Computed values

[GGA-PBEsol] Q³ α-cristobalite SiO2(101) surface (4.9 SiOH nm⁻²), band of the O-H stretch of weakly hydrogen-bonded OH bonded to Si and Sn (one mode per cell) at the reacting site after the step Sn-O-H* + HfCl4 → Sn-O-HfCl3* + HCl (earlier: SnCl4 binds at O-H and loses Cl as HCl, then H2O replaces the grafted group's Cl with OH, releasing HCl (three times)), cell covering 1.6 square nanometres (remark: not checked against measurements; the product may have lower forms): out-of-plane IR intensity per cell = 13 km/mol